r²SCAN gives Be1 F4 Mg1 [Cmcm] a magnetic moment of 0.00 μB per atom.

r²SCAN predicts that InAlO3 [R-3] has a magnetic moment of 0.00 μB per atom.

r²SCAN gives Pd1 S8 W4 [P6<sub>3</sub>mc] a magnetic moment of 0.00 μB per atom.

HSE gives Ca7PbCu8O16 [P4/mmm] a magnetic moment of 0.00 μB per atom.

r²SCAN predicts that Ba1 O4 S1 [Pnma] has a magnetic moment of 0.00 μB per atom.

rev-vdW-DF2 predicts that C1 I2 Y2 [P-3c1] has a magnetic moment of 0.00 μB per atom.

r2SCAN+rVV10 predicts that F12 In1 Na3 Zn4 [Pm] has a magnetic moment of 0.00 μB per atom.

r2SCAN+rVV10 gives Ag2 F1 I1 [Cmce] a magnetic moment of 0.00 μB per atom.

r²SCAN gives HfMoB4 [P6/mmm] a magnetic moment of 0.00 μB per atom.

r²SCAN predicts that B28 Hf6 Mg6 Na1 V1 [P6/m] has a magnetic moment of 0.00 μB per atom.

r²SCAN gives Bi2 O6 Rb3 Sc1 [P-3m1] a magnetic moment of 0.00 μB per atom.

r2SCAN+U gives zircon-type LaVO<sub>4</sub> a magnetic moment of 0.00 μB per atom.

r²SCAN gives Al2 As1 C1 Co4 [P4mm] (remark: the magnetic order is undecided) a magnetic moment of 0.16 μB per atom.

GGA-PBEsol predicts that Ni2 Sn1 [P6<sub>3</sub>/mmc] has a magnetic moment of 0.00 μB per atom.

r²SCAN predicts that Ge12 Rh1 Ru7 [P-4] has a magnetic moment of 0.00 μB per atom.

r²SCAN gives Al5 Ge1 Ir2 Ni5 Si2 [R3m] a magnetic moment of 0.00 μB per atom.

r²SCAN predicts that Bi1 Mg1 O6 Si1 Y1 [Pc] has a magnetic moment of 0.00 μB per atom.

r2SCAN+rVV10 gives CrSiTeO8 [P-1] a magnetic moment of 0.00 μB per atom.

r²SCAN predicts that Os2SnSi3 [C2221] has a magnetic moment of 0.00 μB per atom.

HSE06+D3 predicts that ScClF2 [P4/mmm] has a magnetic moment of 0.00 μB per atom.

r²SCAN predicts that CsNb5W4Si18N36 [Amm2] (remark: the magnetic order is undecided) has a magnetic moment of 0.02 μB per atom.

r²SCAN gives P8 Sn5 Zn2 [P-42m] a magnetic moment of 0.00 μB per atom.

r²SCAN gives Cu3 S4 [P6<sub>3</sub>/m] a magnetic moment of 0.00 μB per atom.

r2SCAN+rVV10 gives Ge1 Li1 Se4 Y1 [Pnma] a magnetic moment of 0.00 μB per atom.

r2SCAN+rVV10 gives Se4 Sn1 [I-42d] a magnetic moment of 0.00 μB per atom.

PBE0 gives La5 O12 Ta2 [C2/m] a magnetic moment of 0.00 μB per atom.

r2SCAN+rVV10 predicts that SnSi4 [I41/a] has a magnetic moment of 0.00 μB per atom.

GGA-PBEsol predicts that Ca3 Ga2 Ge3 O12 [Ia-3d] has a magnetic moment of 0.00 μB per atom.

r2SCAN+rVV10 predicts that As2 Se1 Te2 [R-3m] has a magnetic moment of 0.00 μB per atom.

r²SCAN predicts that Ni5 Sb5 Ta3 [C2] has a magnetic moment of 0.00 μB per atom.

r2SCAN+rVV10 predicts that Hf2 O2 S1 Se1 [P4mm] has a magnetic moment of 0.00 μB per atom.

r2SCANh predicts that O36 Re1 Ta11 Y4 [P1] (remark: the magnetic order is undecided) has a magnetic moment of 0.04 μB per atom.